{"compound": "CH3CH(a) → CH2CH(a) + H(a) on the Co(0001) facet", "method": "RPBE//rev-vdW-DF2", "remark": "not checked against measurements", "surface reaction energy ΔE, each adsorbate in its own cell [eV]": 0.07}
{"compound": "conversion of surface-bound cyclo[CCH2CH2CH(O)CHCH2CH2CH] to cyclo[CCH(O)CH2CH2CCHCH2CH2] by O adatoms, with OH* as co-product, on Rh(211)", "method": "rev-vdW-DF2", "remark": "not checked against measurements", "surface reaction energy ΔE, each adsorbate in its own cell [eV]": -0.44}
{"compound": "β-Si3N4(0001) with 6.0 NH2 and 6.0 NH per nm²", "system": "etch step (*N)2(*NH)SiF + ClF3(g) → (*N)2SiF2 + *NH(ClF2) (ClF3 breaking the Si-N back bond (to *NH)), 1.50 nm² cell", "method": "ωB97M-V//r2SCAN+rVV10", "remark": "not checked against measurements", "reaction energy from the separated reactants to the product [eV]": 1.45}
{"compound": "CHNC(CH3)NC(a) → CNC(CH3)NC(a) + H(a) on the Ru(10-15) facet", "method": "r2SCAN+rVV10//rev-vdW-DF2", "remark": "not checked against measurements", "surface reaction energy ΔE, each adsorbate in its own cell [eV]": -0.51}
{"compound": "formation of HI* and Si* from SiI* and H* on the Ni-terminated (100) facet of delta-Ni2Si (axis convention b < a < c)", "method": "optB88-vdW//rev-vdW-DF2", "remark": "not checked against measurements; a bond is so stretched that an adsorbate may be little more than its pieces; the surface itself rearranges", "surface reaction energy ΔE, each adsorbate in its own cell [eV]": 0.89}
{"compound": "step in which adsorbed CH3CC and adsorbed O react to give adsorbed CH2CC and adsorbed OH on Mo(321)", "method": "optB88-vdW//rev-vdW-DF2", "remark": "not checked against measurements", "surface reaction energy ΔE, each adsorbate in its own cell [eV]": 0.55}
{"compound": "CH* dissociation to C* and H* on the Al/Ir termination of IrAl(110)", "method": "r2SCAN+rVV10//rev-vdW-DF2", "remark": "not checked against measurements", "surface reaction energy ΔE, each adsorbate in its own cell [eV]": 0.32}
{"compound": "hydrogenated amorphous silicon carbide (SiC:H) with 42% H (modelled as Si40C44H60)", "system": "reaction Si-Si + NH3 → Si-NH2 + H-Si of one molecule with one Si-Si bond, at one 2.39 Å bond picked for a low product, with the attacked Si bonded to 1 H, 2 C and 1 Si, and the leaving Si to 2 C and 2 Si at angles of 95°, 115° and 130° to the bond", "method": "PBE0-D3(BJ) on r2SCAN+rVV10 geometries", "remark": "the same calculation in r2SCAN+rVV10 missed its lab check on reaction energies; the glass is a bond-switching model", "reaction energy ΔE referenced to the isolated molecule and the bare glass, negative if favorable [eV]": -0.29}